Computed values

formula  symmetry  case  theory  calculated smallest valence-to-conduction band gap at the same k-point [eV]
Sc2In3YN6  P3m1  -  r2SCAN meta-GGA  1.962
rhombohedral CaSbTe3  R-3  -  r²SCAN+D3(BJ)  1.261
monoclinic C8H6Se2  P21/c  at 3 GPa  r²SCAN+D3(BJ)  2.490
rhombohedral InGa4PAs4  R3m  at 6 GPa  evGW0@PBEsol  1.369